Computed values

formula, symmetry, theory, remark, unit cell dimension c [angstrom]
rhombohedral LiCl3, "R-3m, rhombohedral", HSE06, doubtful: two programs disagree under PBEsol, 21.20